## Be2Fe(PO4)2 [P-3]
r²SCAN+U results
remark: the magnetic order is undecided
net moment: 0.31 μB/atom

## silver tantalate [Pnma]
r2SCAN results
net moment: 0.00 μB/atom

## BeGeN2 [I-42d]
r2SCAN results
net moment: 0.00 μB/atom

## Ca2Hf5O12 [P1]
PBE results
net moment: 0.00 μB/atom

## zirconium nitride fluoride [P21/c]
r²SCANh results
net moment: 0.00 μB/atom

## CaBeGe [P-6m2]
r2SCAN results
net moment: 0.00 μB/atom

## AlVO3 [C2/m]
PBE results
net moment: 0.40 μB/atom

## Cs2MgH4 [I4/mmm]
r²SCANh results
net moment: 0.00 μB/atom